| crystal | symmetry | case | method | quadrupole splitting (Au) [mm/s] | field gradient Vzz (Au) [×10²¹ V/m²] | field gradient's asymmetry (Au) |
|---|---|---|---|---|---|---|
| La8Rh5Au | I-4, tetragonal | 197Au Mössbauer spectroscopy | r²SCAN | -2.80 | -26.4 | 0.00 |